{"compound": "In5GaTeSe5", "space_group": "P3m1", "system": "Al substituting for Ga, 1 in 4", "method": "HISS", "calculated maximum gap around the Fermi energy [eV]": 1.223, "calculated gap between the highest occupied and lowest unoccupied levels [eV]": 1.223}
{"compound": "BSi₂P", "space_group": "I-42d, no. 122", "method": "PET-OMat-S+D3(BJ) (machine-learned potential)", "bulk modulus [GPa]": 123}
{"compound": "LaPdMnGe₂", "space_group": "I-4m2, no. 119", "method": "SevenNet-l3i5 (machine-learned potential)", "formation enthalpy [eV per atom]": -0.66}
{"compound": "Ir4AlIn2Sn3", "space_group": "P2/m", "method": "HISS", "density of states within about 0.4 eV of the Fermi energy [states/eV per atom]": 0.240, "mixing energy relative to Ir₄In₃Sn₃ and Ir₄Al₃Sn₃ in the P2/m structure [meV/atom]": -22.79}
{"compound": "Co₂Pt₂NiAl", "space_group": "P4mm, no. 99", "method": "EAM (force field)", "remark": "doubtful: it relaxed to a cell whose proportions differ from the given one's by over 8%; without LO-TO splitting", "highest Γ-point phonon frequency [cm^-1]": 289}
{"compound": "Ca₆Zn₅Ga (010) surface", "space_group": "Cmmm, no. 65", "system": "22.9 Å film", "method": "r2SCAN", "mean nearest-neighbour (NN) spacing [Å]": 3.102, "geometric slab thickness excluding atomic radii [Å]": 20.75, "minimum distance between any two atoms [Å]": 2.995}
{"compound": "ordered MoS₀.₅SeTe₀.₅", "space_group": "Cm, no. 8", "method": "HSE06+D3", "atomic volume [A^3/atom]": 20.8}
{"compound": "Cu7GaAl4", "space_group": "P-1", "method": "HSE06", "remark": "doubtful: it includes the strain energy of another functional's geometry", "formation enthalpy [eV per atom]": -0.18}
{"compound": "K2CdSbH", "space_group": "P21/m", "system": "(100) surface, 7.1 Å film", "method": "HSE06", "surface energy [J m⁻²]": 0.14}
{"compound": "NbW₃", "space_group": "Fm-3m, no. 225", "method": "r2SCAN", "density of states within about 0.2 eV of the Fermi energy [states/eV per atom]": 0.389, "average v_F [10⁵ m/s]": 7.969}
{"compound": "Sr₆ZnIn", "space_group": "C2/m, no. 12", "system": "point defect Y_Sr (12-fold site), 1 in 24", "method": "BEEF-vdW", "remark": "doubtful: it includes the strain energy of another functional's geometry", "substitution energy [eV]": 0.92}
{"compound": "ScCu₆O₈", "space_group": "Fm-3m, no. 225", "system": "neutral point defect Cuᵢ, 60-atom cell, from the pure elements", "method": "HSE06", "remark": "doubtful: it includes the strain energy of another functional's geometry", "E_f [eV]": 1.96}
{"compound": "VMo₄Si₃ (101) surface", "space_group": "I4/mcm, no. 140", "system": "10.7 Å film", "method": "HSE06", "density of states within about 0.2 eV of the Fermi energy [states/eV per atom]": 0.547}
{"compound": "Sc₃As₂S (010) surface", "space_group": "Immm, no. 71", "system": "5.3 Å film", "method": "HSE06", "calculated E_gap [eV]": 0.00}
{"compound": "PuRh₃", "space_group": "Pm-3m, no. 221", "system": "neutral point defect Pu_Rh, 32-atom cell, Pu-rich", "method": "vdW-DF2", "remark": "doubtful: it includes the strain energy of another functional's geometry", "E_f [eV]": -11.89}
{"compound": "ordered Cs₀.₂₅Li₀.₇₅Ta₀.₇₅Nb₀.₂₅S₃", "space_group": "R-3, no. 148", "method": "MACE-MPA-0 (machine-learned potential)", "remark": "doubtful: the cell and its end members may not have kept one structure", "mixing energy relative to CsLi₃Ta₄S₁₂ and CsLi₃Nb₄S₁₂ in the Im-3 structure [meV/atom]": 1.339}
{"compound": "CsNa₂TaSeS₃", "space_group": "Cm, no. 8", "method": "mTASK", "harmonic mean of the directional hole effective masses [m₀]": 1.727}
{"compound": "Hf₂Ti₂C₃N", "space_group": "R-3m, no. 166", "system": "neutral point defect V_Hf, 32-atom cell, from the pure elements", "method": "HSE06", "remark": "doubtful: it includes the strain energy of another functional's geometry", "E_f [eV]": 9.13}
{"compound": "CuSbSe", "space_group": "Pnma, no. 62", "system": "neutral point defect Sb_Se, 24-atom cell, from the pure elements", "method": "PET-OMAD-S (machine-learned potential)", "E_f [eV]": 0.99}
{"compound": "ScInCrF₆", "space_group": "C2, no. 5", "system": "neutral point defect Fᵢ, 27-atom cell", "method": "PBEsol", "total magnetic moment per cell [μB]": 11, "highest spin magnetic moment among all atomic sites [μB]": 3.183}
{"compound": "TiFe₃Al₂", "space_group": "P4/mmm, no. 123", "system": "neutral point defect Al_Ti, 24-atom cell, from the pure elements", "method": "PBEsol", "E_f [eV]": 0.17}
{"compound": "Ti3MnPd4", "space_group": "P4/mmm", "system": "(110) surface, 10.9 Å film", "method": "r2SCAN", "remark": "doubtful", "WF [eV]": 4.31}
{"compound": "CrIn2SbO8", "space_group": "Cmmm", "system": "F substituting for O (next to 1 Cr), 1 in 16", "method": "r²SCAN+rVV10", "total magnetic moment per cell [μB]": 3, "highest spin magnetic moment among all atomic sites [μB]": 1.652}
{"compound": "Sc6Ru5Ag", "space_group": "Immm", "system": "(001) surface, 6.7 Å film", "method": "PBEsol", "surface energy [J m⁻²]": 2.22}
{"compound": "Cs₂PbCl₂At₂", "space_group": "I4/mmm, no. 139", "method": "PET-MAD-S 1.6 (machine-learned potential)", "softest optical mode frequency at q = 0 (negative if unstable) [cm^-1]": 28.84}
{"compound": "Rb₄NaAgLi₂Te₄", "space_group": "I-42m, no. 121", "method": "r2SCAN", "remark": "doubtful", "harmonic mean of the directional hole effective masses [m₀]": 0.894}
{"compound": "AlBNP (11-20) surface", "space_group": "P3m1, no. 156", "system": "6.3 Å film", "method": "r2SCAN", "E_vac − E_VBM [eV]": 5.44}
{"compound": "LaAgCuGe2", "space_group": "I-4m2", "system": "(100) surface, 8.5 Å film", "method": "r²SCAN+D3(BJ)-ATM+SOC", "WF [eV]": 3.58}
{"compound": "L12 TiIr₃", "space_group": "Pm-3m, no. 221", "system": "point defect Mo_Ir, 1 in 24", "method": "r²SCAN+SOC", "density of states within about 0.4 eV of the Fermi energy [states/eV per atom]": 0.709}
{"compound": "HfSn₂S₆", "system": "point defect Ga_Sn in a sheet, 1 in 8", "method": "PBEsol", "WF [eV]": 6.79}
{"compound": "SnSi₂Ge₃", "space_group": "P2₁, no. 4", "system": "neutral point defect Sn_Ge (next to 1 Si and 3 Sn), 24-atom cell, from the pure elements", "method": "LDA", "E_f [eV]": 0.48}
{"compound": "fluorite-type CoSi₂", "system": "point defect In_Co, 1 in 16", "method": "r2SCAN", "substitution energy [eV]": 3.85}